When La<sub>2</sub>O<sub>5</sub>Sr<sub>2</sub> (No. 12) is calculated with DFT (r2SCAN), the bulk modulus is 85 GPa.
We ran DFT (r2SCAN) on a (10-2)-oriented AsS<sub>3</sub>Sc<sub>6</sub> surface (No. 11) and found that its work function is 3.66 eV.
When a (01-15)-oriented HgRh<sub>4</sub>Y<sub>3</sub> surface (No. 166) is calculated with DFT (PBEsol), the surface energy is 1.58 J/m².
We ran DFT (r2SCAN) on HfPtSi (No. 62) and found that its shear modulus is 111 GPa and its Young's modulus is 281 GPa.
We ran r2SCAN+U on NaV3O7 (C2) and found that its largest atomic moment is 1.45 μB, its magnetisation is 0.17 T and its lead of parallel spins over the best other order is 4 meV per magnetic atom.
We ran r2SCAN+rVV10, without spin-orbit coupling, over all directions on Lu<sub>2</sub>Se<sub>4</sub>Sr (No. 62) and found that its mean electron mass is 0.44 electron masses.
When La2NiTiO6 (P21/c) is calculated with Boltzmann equation in r2SCAN+U, the share of the lattice thermal conductivity that is tunnelling between modes at 300 K by the Boltzmann equation in r2SCAN+U is 10.65 % and the mean width of the phonons, as a share of their frequency, at 300 K by the Boltzmann equation in r2SCAN+U is 2.92 %.
When a (301)-oriented Au<sub>2</sub>BiCa<sub>3</sub> surface (No. 62) is calculated with r2SCAN+rVV10, the surface energy is 0.75 J/m².
When La<sub>2</sub>S<sub>5</sub>Sn (No. 55) is calculated with r2SCAN+rVV10, the volume is 22.5 Å³ per atom.
We ran Meep, on r2SCAN+U with the gap of HSE06 on Y2FeGaO6 (P21/c) and found that its wire-grid extinction ratio at 248 nm is 10.6 dB and its wire-grid transmittance at 248 nm is 68 %.
We ran DFT (r2SCAN) on Nb3SiN (Cmcm) and found that its volume is 14.1 Å³ per atom.
We ran r2SCAN0 on Mg<sub>2</sub>O<sub>3</sub>Sr (No. 36) and found that its volume is 14.1 Å³ per atom.